Computed values

r2SCAN run on La2Ni3As (Fmmm) finished: width of the hyperbolic frequency range = 0.00 eV, ⟨ε_2^inter⟩ (800–2500 nm) = 42
r2SCAN run on tetragonal Hf4NiP (P4/mcc, #124) finished: width of the hyperbolic frequency range = 0.00 eV, ⟨ε_2^inter⟩ (800–2500 nm) = 45